First-principles data

## BaRh3B2 in P6/mmm, No. 191, nickel-on-rhodium substitution, 1-in-18 replacement
DFT-r2SCAN results
substitution energy: 1.14 eV

## silver(II) sulphate in I-4, No. 82, selenium-on-oxygen substitution, 1-in-16 replacement
DFT-r2SCAN results
substitution energy: 1.57 eV

## Si11C in Pmm2, No. 25, bismuth-on-silicon substitution (site 5 of 7), 1-in-44 replacement
DFT-r2SCAN results
substitution energy: 1.67 eV

## YbPt3 in Pm-3m, No. 221, iron-on-platinum substitution, 1-in-24 replacement
DFT-PBEsol results
remark: doubtful: the reference from which the result counts may be unsound
substitution energy: 0.58 eV

## calcium nickel nitride in P4_2/mmc, No. 131, magnesium-on-nickel substitution, 1-in-8 replacement
DFT-HSE06 results
remark: doubtful: it includes the strain energy of another functional's geometry
substitution energy: -2.26 eV

## Cu2CdGeTe4 in I-42m, Si substituting for Te, 1 in 16
N12 results
remark: doubtful: it includes the strain energy of another functional's geometry
substitution energy: 1.89 eV

## SrPt3 in C2/m, No. 12, silver-on-platinum substitution (site 2 of 3), 1-in-27 replacement
SevenNet-0 (machine-learned potential) results
substitution energy: 0.08 eV

## InSb2S4F, arsenic-on-antimony substitution (5-fold site) in a sheet, 1-in-8 replacement
DFT-r2SCAN results
substitution energy: 0.31 eV

## Ga3Bi in P4mm, In substituting for Bi, 1 in 8
r2SCAN+SOC results
remark: doubtful: it includes the strain energy of another functional's geometry
substitution energy: -0.32 eV

## La2MoO6 in I41/acd, S substituting for O (4-fold site), 1 in 24
DFT-PBEsol results
substitution energy: 4.32 eV

## 3R-silver indium oxide, zirconium-on-indium substitution, 1-in-7 replacement
DFT-r2SCAN results
substitution energy: -4.31 eV

## A15 V3Pd, tin-on-vanadium substitution, 1-in-24 replacement
SCAN+rVV10 results
remark: doubtful: it includes the strain energy of another functional's geometry
substitution energy: 0.09 eV

## Sb6Se4Te5 in C2/m, No. 12, chlorine-on-selenium substitution (3-fold site), 1-in-12 replacement
PET-OMat-S+D3(BJ) (machine-learned potential) results
substitution energy: -0.71 eV

## Bi2Te3-type In2Te3 in R-3m, Cd substituting for In, 1 in 14
DFT-r2SCAN results
remark: doubtful: it includes the strain energy of another functional's geometry
substitution energy: 0.46 eV

## Mg2ZrIr3 in P2/m, Hf substituting for Zr, 1 in 8
SCAN+rVV10 results
remark: doubtful: it includes the strain energy of another functional's geometry
substitution energy: -0.34 eV

## Ca4PdAg in P4/mcc, No. 124, nickel-on-palladium substitution, 1-in-4 replacement
DFT (LDA) results
remark: doubtful: it includes the strain energy of another functional's geometry
substitution energy: 1.41 eV

## Ni6Sn7Bi in Pm, No. 6, gallium-on-tin substitution (site 5 of 7), 1-in-14 replacement
TM results
remark: doubtful: it includes the strain energy of another functional's geometry
substitution energy: 0.24 eV

## La3Rh2In3 in P31m, No. 157, cadmium-on-indium substitution, 1-in-9 replacement
rev-vdW-DF2 results
remark: doubtful: it includes the strain energy of another functional's geometry
substitution energy: 0.25 eV

## Ga5Al2P4Sb3 in Cm, No. 8, sulfur-on-antimony substitution (site 2 of 3), 1-in-9 replacement
DFT (LDA) results
remark: doubtful: it includes the strain energy of another functional's geometry
substitution energy: -0.79 eV

## ilmenite-type zinc metagermanate in R-3, No. 148, tantalum-on-zinc substitution, 1-in-8 replacement
MACE-MPA-0 (machine-learned potential) results
substitution energy: -0.83 eV

## ZrIr2Zn in Fm-3m, No. 225, ruthenium-on-iridium substitution, 1-in-16 replacement
PET-MAD-S 1.6 (machine-learned potential) results
substitution energy: 0.34 eV

## BaTeO4 in P21/c, Se substituting for O (site 3 of 4), 1 in 32
DFT-PBEsol results
remark: doubtful: the cell isn't fully relaxed
substitution energy: 3.16 eV

## MgRuAs in P4/nmm, No. 129, cobalt-on-ruthenium substitution, 1-in-8 replacement
DFT-HSE06 results
substitution energy: 0.97 eV

## KZnSb in P-6m2, No. 187, aluminum-on-zinc substitution, 1-in-8 replacement
r2SCAN+D3(BJ) results
substitution energy: 0.87 eV